Calculated properties

optB88-vdW//rev-vdW-DF2 run on Al(C₂H₅)₃F* on Al-terminated D0₂₃ (tI16) ZrAl₃(110) (remark: the same calculation in rev-vdW-DF2 missed its lab check) finished: formation energy taking Al(s), CH₄(g), HF(g) and H₂(g) as the reference states = 0.73 eV